Calculated properties

Within rev-vdW-DF2, the band of the Si-O stretch of O bonded to two Si (mixed with the O-Si stretch of SiH3 bonded to O; one mode per cell) at the reacting site before the step O-SiH3* + H2O → O-SiH2(OH)* + H2 (earlier: SiH3(NiPr2) binds at O-H and loses NiPr2 as HNiPr2) on α-cristobalite SiO2(101) surface with 4.9 single silanol groups per nm² (cell area 1.6 nm²) (remark: such values missed their lab check in r2SCAN+rVV10) is found to have a harmonic vibrational wavenumber ν̃ of 1121 cm-1.

the O–Mn pair (neutral atoms, isolated) (lowest potential curve found, separated-atom asymptote set to zero) was studied in scalar-relativistic MP2 (remark: not checked against measurements), where its interaction energy at a separation of 0.4 Å equals 832.3 eV, its interaction energy at a separation of 0.45 Å equals 597.2 eV, its interaction energy at a separation of 0.5 Å equals 422.8 eV, its interaction energy at a separation of 0.6 Å equals 214.0 eV, its interaction energy at a separation of 0.7 Å equals 112.7 eV and its interaction energy at a separation of 0.8 Å equals 61.78 eV.

the second intermediate in the aqueous cleavage of the Si-O bond of Si(OH)3-OAl(OH)3⁻ (a cluster model of a silicate of Al) by HF (3 further explicit waters, etchant at 1 mol/L, associative path; at this point: adduct) was studied in B3LYP-D4/C-PCM, where its silicon–oxygen separation along the bond to the leaving group equals 1.840 angstrom, its Si–F bond distance (new bond) equals 1.725 angstrom and its angle between the newly formed bond and the leaving-group bond equals 177 deg.

Within rev-vdW-DF2//r²SCAN+rVV10, the reaction O-[C4H12NSi]* + MoO2Cl2 → O-MoOCl2(O[C4H12NSi])* at a full inhibitor layer of bis(dimethylamino)dimethylsilane (bound by SiMe2(NMe2)2 + H* → SiC4H12N* + C2H7N; 1.8 per nm²), less one molecule per cell, on amorphous Al2O3 with 7.2 OH per nm² (1.11 nm² cell) (remark: not checked against measurements; an unconfirmed saddle; one patch of a glass that a learned potential made; other bonds change too; the slab has a lower form) is found to have an energy of the transition state with respect to the separated reactants of -0.11 eV and a surface reaction barrier starting from the adsorbed state of 1.13 eV.

Within r²SCAN on HSE06 geometries, a defect pair of the carbon vacancy and interstitial hydrogen in 4H-SiC (P63mc, hexagonal) (4H polytype, charge 0, spin 1/2, on the quasi-cubic site of C, about Cs symmetry, nucleus: C with 4 Si at 1.88 to 1.91 Å, 4.82 Å from the atom with the most spin) (remark: in a test radical the isotropic part was over 25% off the all-electron value) is found to have an isotropic ¹³C hyperfine coupling constant of 29.8 MHz and a ¹³C anisotropic hyperfine parameter b (A∥ = a + 2b) of 3.57 MHz.

Within PBE0-D3(BJ)//ωB97X-D3(BJ), the gas-phase reaction e + Si(SiH3) → Si⁺ + SiH3 + 2e (remark: not checked against measurements) is found to have a 0 K thermochemical limit for the reaction of 10.71 eV.

Within ωB97X-D3(BJ), gaseous B2Cl4⁻ (doublet, anion of: diboron tetrachloride) is found to have a zero-point energy EZP of 0.342 eV, a lowest harmonic frequency of 62 cm-1 and a highest harmonic vibrational frequency of 1260 cm-1.

Within HSE, nickel at the hafnium position in monoclinic HfO2 (P21/c, monoclinic) (charge +1, spin 1/2, about C1 symmetry, nucleus: O with 1 Ni at 1.87 Å and 3 Hf at 2.18 to 2.31 Å, 3.82 Å from the atom with the most spin) (remark: a lower, rearranged state exists; the ground state is unsure) is found to have a p-orbital spin population in the atom's PAW sphere of -0.010 electrons.